Crystal; Symmetry; System; Method; Migration barrier in all three directions [eV]
TmIrSn; P-62m; V_Tm migration, path: the easiest that leads in all three directions; r²SCAN on a learned potential's paths; 3.02